Simulation summary

| crystal | space group | case | theory | result |
|---|---|---|---|---|
| Zn8Se7S | F-43m, #216 | - | HSE06 | net moment 0.0 μB per atom |
| cadmium thorium sulfide (CdTh5S4) | R-3m, #166 | - | r²SCAN | bulk modulus 100 GPa |
| Ge3Te2Se | P-3m1 | - | r²SCAN+rVV10 | shear modulus 49 GPa; Young's modulus 114 GPa |
| Ag2CuO(SeO3) | P-1 | - | r²SCAN+rVV10 | largest atomic moment 0.58 μB; magnetisation 0.00 T; lead of parallel spins over the best other order -36 meV per magnetic atom |
| strontium antimonide (Sr2Sb) | I4/mmm, #139 | (101) surface plane | r²SCAN+rVV10 | work function 2.4 eV |
| thallium titanium oxide (Tl2TiO5) | Pnma, #62 | (100) surface plane | r²SCAN | surface energy 0.9 J/m² |
| Mn3Ge2Sb8 | R-3, #148 | - | r²SCAN | density 6.30 g/cm³; energy above competing phases 96 meV/atom; cohesive energy 2.92 eV/atom; states at Fermi level 0.23 per eV per atom |
| Nb2SeS2 | P-1, #2 | - | r²SCAN+rVV10 | energy of formation -1.1 eV per atom |